DFT results

reaction Ti(N(CH3)2)(Cp)* → Ti(Cp)* + N(CH3)2* on Si-terminated C54-TiSi2(111) | rev-vdW-DF2 (remark: this method puts whole depositions too far uphill) | ΔE_rxn (species adsorbed separately) -0.49 eV
gaseous LaCl3(NCMe)⁺, doublet, cation of: (acetonitrile)trichlorolanthanum | ωB97X-D3(BJ) | ZPE correction 1.357 eV